Task: estimate the optB88-vdW result for Cd2Sn2As3Sb (space group C2, No. 5).
Answer: formation energy -0.1 eV per atom